DFT results

Compound, Space group, Functional, V/N [A^3/atom]
Pd2Ni3, "C2/m, monoclinic", DFT-PBEsol, 12.2